| compound | space group | functional | result |
|---|---|---|---|
| LiAu3 | P63/mmc | DFT-r2SCAN | resistivity at 300 K 5.3 μΩ cm |
| infinite-layer CaCuO2 | - | r²SCAN+rVV10 | volume 11.5 Å³ per atom |
| Cs2SnF4 | No. 63 | r²SCAN+rVV10 | calculated least direct gap 1.95 eV |
| BaRhInSn2 | No. 107 | DFT-r2SCAN | density 7.36 g/cm³; energy above competing phases 32 meV/atom; cohesive energy 3.89 eV/atom; states at Fermi level 0.60 per eV per atom |